First-principles data

With r2SCAN+rVV10, we obtain for H2 adsorbed on Cu2O(100) with 5.6 bridging OH per nm² (a model of copper's native oxide), carrying the product of O-H* + Ru(EtCp)(dmpd) → O-Ru(EtCp)* + Hdmpd (1.43 nm² cell) (remark: the precursor's own reaction is doubtful) a shortest distance from the molecule's H to the surface's O of 2.53 Å and a net Bader charge of the adsorbed molecule of -0.01 e.
Calculations on H2 adsorbed on methylated amorphous SiO2 (a model of SiOCH), with 2.8 Si-CH3 and 1.4 OH per nm², carrying the product of Mo(CO)6 → Mo(CO)5* + CO (1.45 nm² cell) with r2SCAN+rVV10 (remark: one patch of a glass that a learned potential made; the slab may have a lower form) yield a shortest distance from the molecule's H to the surface's O of 2.57 Å.
Calculations on tricarbonyl(trimethylenemethane)ruthenium adsorbed on a full inhibitor layer of ethanol (bound by EtOH + OH* → C2H5O* + H2O; 3.4 per nm²), less one molecule per cell, on amorphous MoO3 with 4.1 × 10¹⁴ OH/cm² (model of Mo native oxide) (1.46 nm² cell) with r2SCAN+rVV10 (remark: one patch of a glass that a learned potential made) yield a shortest distance from the molecule's H to the surface's O of 2.41 Å, a height of the precursor's Ru above the undisturbed layer's top heavy atom of -0.2 Å and a net Bader charge of the adsorbed molecule of 0.01 e.